DFT results

Ca₂Pd₃Bi₄ intermetallic in I4/mmm was studied in r2SCAN+rVV10, where its CIE 1976 lightness equals 76, its CIELAB a* equals 8, its CIELAB yellow-blue coordinate b* equals 12 and its chroma C* equals 14.